diamond cubic Si (space group Fd-3m), Zn on Si's site next to interstitial H, charge 0, spin 1/2, about C1 symmetry, nucleus: Si with 3 Si at 2.32 to 2.36 Å and 1 Zn at 2.37 Å, 4.0 Å from the atom with the most spin
functional: r2SCAN on HSE06 geometries
remark: probably depends on the cell's size; the isotropic part lacks core polarization
isotropic ²⁹Si hyperfine coupling a: -33.7 MHz
axial ²⁹Si hyperfine coupling b (A∥ = a + 2b): -14.5 MHz